ωB97X-D3(BJ) predicts that gaseous benzotriazole⁻ (doublet, anion of: benzotriazole) (remark: more diffuse functions might bind the anion more; the ion is at best metastable) has a lowest Hirshfeld spin population on one N atom that bears no H of 0.07 and a highest Hirshfeld spin population on one N atom that bears no H of 0.33.